formula, symmetry, system, method, remark, result
bulk AlP (F-43m) in which 1.56% of the aluminum sites are occupied by tin (impurity density 3.8×10²⁰ cm⁻³), -, "periodically repeated neutral dopants, lattice constants fixed at the undoped r2SCAN values, no SOC", LAK on r²SCAN geometries, the same calculation in HSE06 missed its lab check, E_F relative to the VB edge 2.585 eV; electron Drude effective mass 0.434 mₑ; bare free-carrier plasmon energy 1.10 eV
Al7BN8, Cm, "interstitial Mn, an ordered alloy", r²SCAN with HSE06 band edges, a lower state may be missing; less sure for a partly filled d or f shell; an unsure finite-size correction; the host's gap may be too narrow, (+4/+3) level relative to the valence band maximum 0.37 eV; (+4/+3) level's depth below the conduction band minimum 4.71 eV; (+3/+2) level relative to the valence band maximum 1.04 eV; (+3/+2) level's depth below the conduction band minimum 4.04 eV